Calculated properties

hafnium arsenide Hf5As4 (space group I4/m, no. 87)
functional: HSE12s
density of states N(E) averaged over approximately EF ± 0.2 eV: 0.458 states/eV per atom

SnCs2BrCl3I2 (space group Cm, no. 8)
functional: HSE
formation energy: -1.40 eV atom⁻¹

nickel molybdenum chloride NiMoCl6 (space group R-3, no. 148)
functional: r²SCAN
V/N: 21.3 Å³ per atom

Mg4PtPd2Ag intermetallic (space group R-3m, no. 166)
functional: r²SCAN
formation energy: -0.65 eV atom⁻¹